Computed values

Zn6Sb3AsO12 in Pc was studied in DFT-HSE06 (remark: doubtful: it includes the strain energy of another functional's geometry), where its alloy formation enthalpy from the P21/c parent compounds Zn3As2O6 and Zn3Sb2O6 equals -0.548 meV/atom. Zn12Sb5As3O24 in P1 was studied in optB86b-vdW (remark: doubtful: it includes the strain energy of another functional's geometry), where its alloy formation enthalpy from the P21/c parent compounds Zn3As2O6 and Zn3Sb2O6 equals 2.827 meV/atom.